[r2SCAN] indium dangling bond with two As neighbours and one O neighbour plus an added H atom, near an Al2O3/InAs(001) (In-terminated) interface, bottom cation-terminated (001) InAs/Al2O3 interface #2, site 0.5 Å into InAs (remark: one site in one model; a nearby site is lower; a lower state of another sort isn't counted; a lower structure may be missing; not checked against measurements): H BE w.r.t. isolated atom (Fermi level at InAs VB maximum, positive = bound) = 1.66 eV, binding energy relative to an isolated H atom with the Fermi level at midgap of InAs (positive = bound) = 1.66 eV, Eb vs. free H atom (EF = Ec of InAs, > 0 if bound) = 1.66 eV